Within HSE06, Ru₂PtNiAl₄ (P4mm, no. 99) (remark: doubtful: it includes the strain energy of another functional's geometry) is found to have a formation energy from the elements of -0.94 eV/atom.